Formula; Case; Theory; La Bader charge averaged over 2 atoms located 3.2 Å from the center of the defect [e]; q_Bader(O) for one atom 3.3 Å from the defect center (lower of 2 distinct values at this distance) [e]; Bader charge of one O atom 3.3 Å from the defect center (higher value of the 2 types at that distance) [e]; net atomic charge from Bader analysis for one La atom 3.5 Å from the center of the defect [e]; net atomic charge from Bader analysis for one O atom 3.5 Å from the center of the defect [e]; net atomic charge from Bader analysis for one La atom 3.8 Å from the center of the defect [e]
A-type La2O3; Zr-H pair (Zr_{La}–H_{i}), charge state +2, at the O site coordinated by 4 La at 2.37–2.45 Å; DFT-r2SCAN; 2.10; -1.41; -1.35; 2.09; -1.37; 2.11